Computed values

* FeRu₂V₅(100) surface [No. 139], film 10.3 angstroms in thickness: r²SCAN work function 4.77 eV
* AlMn₅Nb₄(110) surface [No. 123], film 6.4 angstroms in thickness: r²SCAN (remark: doubtful) work function 4.42 eV
* NiP₂Si(112̄0) surface [No. 156], film 6.9 angstroms in thickness: TASK work function 5.32 eV
* CoHf₆Pd₂(010) surface [No. 38], film 13.7 angstroms in thickness: BEEF-vdW work function 4.34 eV
* Sc₂Te(100) surface [No. 12], film 22.5 angstroms in thickness: r²SCAN work function 3.64 eV
* Co₂Ni₂Pd₃(112̄0) surface [No. 160], film 6.5 angstroms in thickness: r²SCAN work function 4.44 eV
* MoPd₃(101̄0) surface [No. 166], film 7.9 angstroms in thickness: GGA-PBEsol work function 4.81 eV
* AgY₅(110) surface [No. 123], film 7.5 angstroms in thickness: r2SCAN+D3(BJ)+SOC work function 2.87 eV